Computed values

Q: What does B3LYP-D4/C-PCM give for the third transition state in the aqueous oxidation of the In-As bond of In(OH)2(H2O)-AsH2 (a cluster model of InAs) by H2O2 with H3O⁺ (3 further explicit waters, etchant at 1 mol/L, its parts already together, multistep oxidation; at this point: In-As breaks) (remark: the vibrations don't confirm a saddle)?
A: The In-As distance (bond to the leaving group) is 3.952 Å and the magnitude of the imaginary frequency is 28 cm-1.

Q: What does B3LYP-D4/C-PCM give for the InCl$_{2}$(H$_{2}$O)-AsH$_{2}$ InAs cluster at the second transition state of aqueous H$_{2}$O$_{2}$ oxidation of its In-As bond (3 further explicit waters, etchant at 1 mol/L, multistep oxidation; at this point: In-As breaks)?
A: The In-As distance (bond to the leaving group) is 3.259 Å and the magnitude of the imaginary frequency is 39 cm-1.